Computed values

Compound; Symmetry; Theory; Remark; Magnetic moment per atom [μB per atom]
Sr7Ga4HfTa4O24; R3; r2SCAN; -; 0.00
Mn2Co3Al; P6_3/mmc; r2SCAN; -; 2.10
Ni7Fe10O24; C2/m; r²SCAN+U; -; 0.00
Gd2SnO5; Cm; r²SCAN+rVV10; the magnetic order is undecided; 0.00
ordered W0.5Mo0.5; Fd-3m; r2SCAN; -; 0.00
Zr3PtB3; Cmmm; r2SCAN; -; 0.00
Ti2FeRh2Sn2; R3m; r2SCAN; -; 0.00
Y2Ti2Si3; Cmcm; r2SCAN; the magnetic order is undecided; 0.00
Bi8IrO15; P1; r2SCAN; -; 0.00
VMoO3; R-3; r²SCAN+U; -; 0.00
AlPO4; C2; r²SCAN+rVV10; -; 0.00
HgAl2O4; P21/c; r²SCAN+rVV10; -; 0.00